| Formula | Symmetry | Case | Functional | Remark | Result |
|---|---|---|---|---|---|
| strontium beryllium oxide (Sr3Be2O5) | P2_1/c | holes | r2SCAN + spin-orbit coupling | - | Seebeck coefficient at 900 K (doping 1e+18 per cm³) 838 μV/K; Seebeck coefficient at 900 K (doping 1e+19 per cm³) 639 μV/K; Seebeck coefficient at 900 K (doping 1e+20 per cm³) 441 μV/K; Seebeck coefficient at 900 K (doping 1e+21 per cm³) 246 μV/K |
| Mg2TiO4 (magnesium orthotitanate) | P4_122 | absolute temperature 300 K | r2SCAN | - | median free path (heat carriers) 100 nm; median speed (heat carriers) 4.9 km/s; median lifetime (heat carriers) 17 ps |
| barium ruthenium oxide (Ba5Ru2O10) | P6_3/mmc | - | r2SCAN | has imaginary modes | most imaginary phonon frequency -112 cm-1; highest phonon frequency 736 cm-1 |
| perovskite barium zirconium sulfide | - | - | r2SCAN+rVV10 | - | rms displacement along one axis at 0 K (Ba) 0.044 Å; rms displacement along one axis at 0 K (Zr) 0.039 Å; rms displacement along one axis at 0 K (S) 0.056 Å |
| barium silver scandium telluride (BaAgScTe3) | Cmcm | absolute temperature 300 K | r2SCAN+rVV10 | - | lattice thermal conductivity (a) 1.8 W/(m K); lattice thermal conductivity (b) 0.94 W/(m K); lattice thermal conductivity (c) 1.1 W/(m K) |
| Ba2GeO4 (barium orthogermanate) | P2_1/c | - | r2SCAN | - | isochoric specific heat at 298 K 0.348 J/(g K) |
| Si2ON2 (disilicon dinitride oxide) | Cmc2_1 | holes | PBEsol on HSE06 bands | - | drift mobility at 300 K (a) 11 cm²/(V s); drift mobility at 300 K (b) 15 cm²/(V s); drift mobility at 300 K (c) 5.9 cm²/(V s) |
| Zn3CoFe8O16 | P-4m2 | - | r2SCAN+U | without LO-TO splitting | top optical phonon 663 cm⁻¹ |